Calculated properties

r2SCAN meta-GGA run on Mg3Ni2Sn2 (R-3m) finished: DOS(EF) (with SOC) = 0.34 per eV per atom
r2SCAN meta-GGA run on Mg8RhBi2 (C2/m) finished: DOS(EF) (with SOC) = 0.32 per eV per atom
r2SCAN meta-GGA run on Ta4Zn5 (I4/mmm) finished: DOS(EF) (with SOC) = 0.44 per eV per atom, atomisation energy per atom including spin-orbit effects = 4.22 eV/atom
r2SCAN meta-GGA run on Mg4HfPt15 (P4/mmm) finished: DOS(EF) (with SOC) = 0.86 per eV per atom, atomisation energy per atom including spin-orbit effects = 5.21 eV/atom
r2SCAN meta-GGA run on Ca2MnPt7P3 (I-4m2) finished: DOS(EF) (with SOC) = 0.31 per eV per atom, atomisation energy per atom including spin-orbit effects = 5.06 eV/atom
r2SCAN meta-GGA run on TaRhIrAl (I-4m2) finished: DOS(EF) (with SOC) = 0.19 per eV per atom, atomisation energy per atom including spin-orbit effects = 6.53 eV/atom
r2SCAN meta-GGA run on Sr3Ca2Al5Sn (P-6m2) finished: DOS(EF) (with SOC) = 0.37 per eV per atom
r2SCAN meta-GGA run on Ti5Ta4W2 (P-1) finished: DOS(EF) (with SOC) = 1.23 per eV per atom, atomisation energy per atom including spin-orbit effects = 6.19 eV/atom
r2SCAN meta-GGA run on MnPtAu2 (I4/mmm) finished: DOS(EF) (with SOC) = 0.35 per eV per atom
r2SCAN meta-GGA run on Nb4AuIn (Cmmm) finished: DOS(EF) (with SOC) = 0.57 per eV per atom
r2SCAN meta-GGA run on TaNiPdPt (I-4m2) finished: DOS(EF) (with SOC) = 0.38 per eV per atom
r2SCAN meta-GGA run on Ag2GaBi (R-3m) finished: DOS(EF) (with SOC) = 0.35 per eV per atom